Computed values

At the SevenNet-0 (machine-learned potential) level, a neutral Zn-on-Ga antisite in MgZnGa4O8 [F-43m] (28-atom cell, from the pure elements) shows a defect formation energy of 2.6 eV.
At the PBE+D3 level, a neutral Si-on-Sn antisite (site 2 of 2) in ordered Sn<sub>0.5</sub>Ge<sub>0.25</sub>Si<sub>0.25</sub>O<sub>2</sub> [Cmm2] (24-atom cell, from the pure elements) (remark: doubtful: it includes the strain energy of another functional's geometry) shows a defect formation energy of -2.3 eV.
According to MACE-MPA-0 (machine-learned potential), a neutral S-on-Pd antisite in a sheet of PdS2 (24-atom cell, S-rich) has a defect formation energy of 1.0 eV.
At the PBE level, a neutral Li interstitial in InAlN2 [R-3m] (under -0.5% of biaxial strain in the (0001) plane (on the ordered crystal's own axes), 28-atom cell, from the pure elements) (remark: doubtful: it includes the strain energy of another functional's geometry) shows a defect formation energy of 3.5 eV.
According to PET-OMat-S (machine-learned potential), neutral Li at an interstitial site in K<sub>2</sub>GeAs<sub>2</sub> [Ibam] (30-atom cell, from the pure elements) has a defect formation energy of -0.2 eV.
At the PBE level, a neutral Bi-site vacancy in bismuth titanium oxide (Bi<sub>2</sub>Ti<sub>4</sub>O<sub>11</sub>) [C2/m] (34-atom cell, from the pure elements) shows a defect formation energy of 6.1 eV.
According to PBEsol, a neutral Zn vacancy in Ni2ZnGe [Fm-3m] (32-atom cell, from the pure elements) has a defect formation energy of 0.7 eV.
At the PET-OMat-S (machine-learned potential) level, a neutral Pb-on-Si antisite (next to 3 Ge and 1 Pb) in ordered Sn<sub>0.5</sub>Si<sub>1.5</sub>Ge<sub>3</sub>Pb [P31m] (36-atom cell, from the pure elements) shows a defect formation energy of 0.1 eV.
At the LDA level, a neutral In-on-Ga antisite in indium gallium aluminum arsenide (InGaAlAs<sub>3</sub>) [Imm2] (30-atom cell, from the pure elements) (remark: doubtful: it includes the strain energy of another functional's geometry) shows a defect formation energy of -0.1 eV.
According to PBEsol+D3, a neutral Cd vacancy (site 4 of 4) in Cd4Zn2S3Se3 [P3m1] (36-atom cell, from the pure elements) (remark: doubtful: it includes the strain energy of another functional's geometry) has a defect formation energy of 4.4 eV.
According to rev-vdW-DF2, a neutral W-site vacancy in ordered W<sub>0.5</sub>Mo<sub>0.5</sub>S<sub>2</sub> [P-3m1] (48-atom cell, from the pure elements) (remark: doubtful: it includes the strain energy of another functional's geometry) has a defect formation energy of 6.3 eV.
At the PBE+D3(BJ) level, a neutral Se-on-S antisite in ordered GaSe<sub>0.75</sub>S<sub>0.25</sub> [P3m1] (32-atom cell, from the pure elements) (remark: doubtful) shows a defect formation energy of 0.3 eV.
At the optB88-vdW level, a neutral Se vacancy (site 2 of 4) in TaTi3Se8 [P-3m1] (36-atom cell, from the pure elements) (remark: doubtful: it includes the strain energy of another functional's geometry) shows a defect formation energy of 2.3 eV.
According to PBE, a neutral Al-on-Sc antisite (site 1 of 2) in ordered Sc<sub>0.6</sub>Al<sub>0.4</sub>N [C2/m] (30-atom cell, from the pure elements) (remark: doubtful: it includes the strain energy of another functional's geometry) has a defect formation energy of 1.3 eV.
According to PW91, a neutral Ta-on-Al antisite (site 2 of 5) in Ta-W-Al compound TaWAl<sub>10</sub> [P312] (36-atom cell, from the pure elements) (remark: doubtful: it includes the strain energy of another functional's geometry) has a defect formation energy of -0.3 eV.
At the PBEsol level, a neutral Hf-site vacancy in ordered Hf<sub>0.2</sub>Zr<sub>0.8</sub> [P-6m2] (40-atom cell, Hf-rich) (remark: doubtful) shows a defect formation energy of 2.5 eV.